First-principles data

BeCd<sub>3</sub>Se<sub>2</sub>Te<sub>2</sub> (space group Fmm2, no. 42)
functional: DFT-r2SCAN
average nearest-neighbor distance around Cd (CN = 4): 2.749 Å

Zn4CdS3Te2 (space group P1)
functional: DFT-r2SCAN
average nearest-neighbor distance around Cd (CN = 4): 2.668 Å

Mg2Zn3CdSe6 (space group P1)
functional: DFT-PBEsol
average nearest-neighbor distance around Cd (CN = 4): 2.621 Å

NaCd<sub>2</sub>AlSe<sub>3</sub>S (space group Cm, no. 8)
functional: DFT-r2SCAN
average nearest-neighbor distance around Cd (CN = 4): 2.641 Å

Mg3CdHgSeTe4 (space group Cm)
functional: DFT-HSE06
average nearest-neighbor distance around Cd (CN = 4): 2.830 Å
average nearest-neighbor distance around Mg (CN = 4): 2.758 Å

MgCd<sub>2</sub>ZnO<sub>4</sub> (space group Cm, no. 8)
functional: DFT-r2SCAN
average nearest-neighbor distance around Cd (CN = 4): 2.193 Å

Be<sub>2</sub>CdSe<sub>3</sub> (space group Cc, no. 9)
functional: DFT-HSE06
average nearest-neighbor distance around Cd (CN = 4): 2.618 Å

Ba<sub>3</sub>Cd<sub>2</sub>Sb<sub>4</sub> (space group C2/m, no. 12)
functional: DFT-r2SCAN
average nearest-neighbor distance around Cd (CN = 4): 2.954 Å

CdHg<sub>3</sub>S<sub>3</sub>Te (space group Pmn2<sub>1</sub>, no. 31)
functional: DFT-r2SCAN
average nearest-neighbor distance around Cd (CN = 4): 2.624 Å

Mg<sub>3</sub>CdZn<sub>2</sub>Se<sub>6</sub> (space group P1, no. 1)
functional: DFT-r2SCAN
average nearest-neighbor distance around Cd (CN = 4): 2.648 Å

Ba<sub>2</sub>MgCdGa<sub>6</sub> (space group C222, no. 21)
functional: DFT-r2SCAN
average nearest-neighbor distance around Cd (CN = 4): 2.748 Å

MgCd<sub>2</sub>ZnTe<sub>4</sub> (space group Cm, no. 8)
functional: DFT-HSE06
average nearest-neighbor distance around Cd (CN = 4): 2.831 Å
average nearest-neighbor distance around Mg (CN = 4): 2.789 Å